Computed values

gas-phase proton-transfer reaction Mo(NH₂)F₅ + NH₃ → Mo(NH₂)₂F₄ + HF
functional: transition-state theory with Eckart tunneling on r²SCAN-D4//ωB97X-D3(BJ)
remark: the same calculation in ωB97M-V missed its lab check on rates
log10 of the high-pressure-limit rate constant (cm³ molecule⁻¹ s⁻¹) at 100 °C: -20.1
log10 of the high-pressure-limit rate constant (cm³ molecule⁻¹ s⁻¹) at 200 °C: -18.8
log10 of the high-pressure-limit rate constant (cm³ molecule⁻¹ s⁻¹) at 300 °C: -18.0
log10 of the high-pressure-limit rate constant (cm³ molecule⁻¹ s⁻¹) at 400 °C: -17.4